| compound | case | theory | remark | kinetic energy Ek of Xe after scattering from the surface [eV] | scattered Xe energy normalized to its incident energy [%] | exit angle of the scattered Xe from the surface normal [degrees] | Xe scattering angle on reflection (0 = undeflected) [degrees] |
|---|---|---|---|---|---|---|---|
| bare Pt(111) surface | one impact of a neutral 4 eV Xe atom, 45° off-normal incidence, aimed along a line 1.40 Å from one top-layer Pt atom and 1.12 Å from another, substrate temperature 0 K | r2SCAN molecular dynamics | not checked against measurements; one trajectory, not a mean | 2.40 | 59.9 | 57 | 78 |